DFT results

At the r²SCAN level, Hf3VIr12 (#123) shows an average QTAIM charge of Hf of 1.90 e, an average QTAIM charge of V of 1.42 e and an average QTAIM charge of Ir of -0.59 e.